{"compound": "Mn2ScTaO6", "space_group": "R3", "method": "r2SCAN+U", "magnetic moment [Bohr magnetons per atom]": 0.0}